Computed values

Formula	Space group	System	Functional	Work of adhesion to Ru(0001) by r2SCAN+rVV10 [J/m²]	Wetting ratio with Ru(0001) by r2SCAN+rVV10	Energy of the interface with Ru(0001) by r2SCAN+rVV10 [J/m²]
trigonal Ti₂C	#166	partner: Ru(0001)	r2SCAN+rVV10	5.43	0.84	-0.02